{"formula": "the reaction Ti(N(CH3)2)3(Cp)* → Ti(N(CH3)2)3* + (Cp)* on Si/Ti-terminated C54-TiSi2(131) (axes a < b < c)", "xc": "optB88-vdW//rev-vdW-DF2", "remark": "the same calculation in rev-vdW-DF2 missed its lab check; an adsorbate's ring lies on the surface, and has nearly left its metal", "activation barrier from the adsorbed reactant [eV]": 0.15}
{"formula": "MgO", "case": "Ag(Mg), total spin moment of 1 μB in the +2 charge state and 2 μB in the +1 charge state", "xc": "HISS", "remark": "such values missed their lab check", "vertical emission energy if radiative (electron capture at charge +2) [eV]": 5.72, "vertical photoionization energy (hole release from charge +2) [eV]": 2.09}
{"formula": "H3O⁺-mediated acid hydrolysis of Si(OH)3-H at the silicon–hydrogen bond in aqueous media", "case": "3 extra explicit H2O, [etchant] = 1 M, associative pathway", "xc": "r2SCAN-D4/SMD//B3LYP-D4", "remark": "this method missed its lab check; probably too high, as the hydronium must stay beside the bond", "Gibbs energy barrier at 25 °C (largest rise from the reactants or any minimum reached first) [kJ/mol]": 99.6, "log10 of the Eyring rate per bond in s⁻¹ (25 °C, 1 mol/L of etchant)": -4.7}
{"formula": "the aqueous cleavage of the Si-N bond of Si(NH2)2F-N(SiH3)2 (a cluster model of silicon nitride) by water (helped by H3PO4)", "case": "3 further explicit waters, etchant at 1 mol/L, associative path", "xc": "r2SCAN-D4/SMD//B3LYP-D4", "remark": "this method missed its lab check; probably overstates the barrier, as another protonated group would leave first; counts from a minimum that may not be reached; ωB97M-V's Si-N barriers are far below those from measured etch rates", "Gibbs energy barrier at 25 °C (largest rise from the reactants or any minimum reached first, even off the path) [kJ/mol]": 34.8, "log10 of the Eyring rate per bond in s⁻¹ (25 °C, 1 mol/L of etchant)": 6.7}
{"formula": "AsGa", "case": "C(i), total spin moment of 2 μB in the 0 charge state and 1 μB in the -1 charge state", "xc": "r2SCAN", "remark": "the spin is unsure", "mass-weighted displacement ΔQ between the charge states (0/-1) [amu^½ Å]": 6.36, "largest displacement of an atom between the charge states (0/-1) [Å]": 0.64}
{"formula": "α-Al2O3", "case": "Pt(Al), defect charge -3, Pt relaxes away from the ideal site", "xc": "HSE06 (partly with r2SCAN force constants) + T-matrix", "remark": "not checked against measurements; the defect's scattering is probably a little low; a charged defect's resonance can depend on the cell's size", "lowest resonant phonon-scattering frequency (sharp or broad, from the scattering phase shifts) [THz]": 2.6}
{"formula": "alpha-Ga2O3", "case": "C(O), q = -1, S = 1/2, n_def = 1 × 10²⁰ cm⁻³, no scattering by free electrons or holes", "xc": "HSE06 (partly with r2SCAN force constants) + T-matrix and Boltzmann transport", "remark": "the same calculation in r2SCAN missed its lab check on dopants that give free carriers; the defect's scattering is probably a little low; leaves out scattering by the defect's spin or reorientation; the change in the bonds probably reaches beyond the atoms calculated", "mean phonon-defect scattering rate (1.5 THz) [ns⁻¹]": 0.56, "mean phonon-defect scattering rate (2 THz) [ns⁻¹]": 2.1, "mean phonon-defect scattering rate (3 THz) [ns⁻¹]": 43, "mean phonon-defect scattering rate (4 THz) [ns⁻¹]": 59, "mean phonon-defect scattering rate (6 THz) [ns⁻¹]": 33, "mean phonon-defect scattering rate (8 THz) [ns⁻¹]": 80}
{"formula": "bare Cu(111) slab", "case": "Al atom (bonded to 3 Cl, and to 3 Cu of the surface) of intact adsorbed Al2Cl6, at a coverage of 1.14/nm²", "xc": "r2SCAN ΔSCF on r2SCAN+rVV10 geometries", "remark": "not checked against measurements; partly dissociated, with a bond stretched by over 18%; at best metastable, as a reacted form is lower", "core-level Al 2p3/2 binding-energy shift (relative to Al bonded to 4 Cl in gaseous Al2Cl6, after adding the adsorbate-free surface's work function) [eV]": -3.67, "initial-state part of the Al 2p3/2 shift (relative to Al bonded to 4 Cl in gaseous Al2Cl6, after adding the adsorbate-free surface's work function) [eV]": -0.87, "final-state (screening) part of the Al 2p3/2 shift (relative to Al bonded to 4 Cl in gaseous Al2Cl6, after adding the adsorbate-free surface's work function) [eV]": -2.80}
{"formula": "gaseous N(OH)", "case": "name: hydroxonitrogen", "xc": "binary-encounter-Bethe (BEB) theory on G0W0 levels//ωB97X-D3(BJ)", "remark": "not checked against measurements", "total electron-impact ionization cross section at 12 eV [Å²]": 0.0652, "total electron-impact ionization cross section at 15 eV [Å²]": 0.282, "total electron-impact ionization cross section at 20 eV [Å²]": 0.897, "total electron-impact ionization cross section at 30 eV [Å²]": 2.02, "total electron-impact ionization cross section at 50 eV [Å²]": 3.17, "total electron-impact ionization cross section at 70 eV [Å²]": 3.58}
{"formula": "cubic BN", "case": "copper incorporated on the boron sublattice, charge 0, spin 1, about C2v symmetry, nucleus: N with 3 B at 1.49 to 1.53 Å and 1 Cu at 1.79 Å, 1.79 Å from the atom with the most spin, mean of 2 alike", "xc": "PBEsol on HSE06 geometries", "isotropic ¹⁴N hyperfine coupling a [MHz]": 1.49, "axial ¹⁴N hyperfine coupling b (A∥ = a + 2b) [MHz]": 3.24, "quadrupole coupling eQVzz/h of ¹⁴N [MHz]": -1.42, "net spin on the atom (in its Voronoi cell) [electrons]": 0.132}
{"formula": "baddeleyite (O2Zr)", "case": "Hg(Zr), charge -1, spin 1/2, about C1 symmetry, nucleus: O with 3 Zr at 2.15 to 2.24 Å and 1 Hg at 2.32 Å, 2.66 Å from the atom with the most spin", "xc": "DD-PBE0 on HSE06 geometries", "remark": "this charge is never the stable one", "isotropic ¹⁷O hyperfine coupling a [MHz]": -21.3, "axial ¹⁷O hyperfine coupling b (A∥ = a + 2b) [MHz]": -17.0, "quadrupole coupling eQVzz/h of ¹⁷O [MHz]": -2.58, "net spin on the atom (in its Voronoi cell) [electrons]": 0.102}
{"formula": "vacancy on an O site near the interface of nitrided SiO2 with Si(001)", "case": "a-SiO2 side, 1.1 Å from interface 1, site with 2 Si nearest neighbors", "xc": "r2SCAN", "remark": "one site in one model; one charge is only metastable; the same calculation in HSE06 missed its lab check", "transition level above valence band of Si (+2/+1) [eV]": -0.59, "transition level above valence band of Si (+2/0) [eV]": -1.59, "transition level above valence band of Si (+1/0) [eV]": -2.60}